First-principles data

[r2SCAN meta-GGA] gallium aluminum antimonide Ga₅AlSb₆ [Pmm2], Pb dopant on an Al site, sublattice concentration 1/4 (remark: doubtful: the k-mesh, or the interpolation on it, may be too coarse): mean distance from the doped site to its 4 nearest neighbours = 2.907 Å
[r2SCAN meta-GGA] tantalum vanadium tungsten silicide TaV₂W₂Si₁₀ [I4/mmm], Mo dopant on a W site, with 12.5% molybdenum: lattice constant a = 3.187 Å, lattice constant c = 39.27 Å, mean distance from the doped site to its 10 nearest neighbours = 2.611 Å, change in volume per atom = 0.012 %
[DFT (PBEsol)] BaScSi [P4/nmm], (100) surface, 7.2 Å film: work function = 2.91 eV
[r2SCAN meta-GGA] La-Ir-Ni compound La₂Ir₅Ni₅ [Pmmm], Co dopant on an Ir site (next to 4 Ir and 4 Ni), sublattice concentration 1/10: density of states within about 0.4 eV of the Fermi level = 0.945 states/eV per atom
[HSEsol+SOC] TaSn2 [P6422], (0001) surface, 9.8 Å film (remark: doubtful: it includes the strain energy of another functional's geometry): surface energy = 1.53 J/m2
[DFT (PBEsol)] CuFeCl3Br [P1]: largest spin moment on one atom = 3.550 μB
[DFT (PBEsol)] Ta-Co-Al compound TaCo₄Al₃ [I4/mmm], (100) surface, 8.2 Å thick film: density of states within about 0.2 eV of the Fermi level = 0.604 states/eV per atom, largest spin moment on one atom = 0.000 μB
[HSE06+D3(BJ)] hafnium zirconium sulfide HfZr₂S₆ [R3̄], Sn dopant on a Hf site, sublattice concentration 1/4 (remark: doubtful: it includes the strain energy of another functional's geometry): substitution energy = 4.40 eV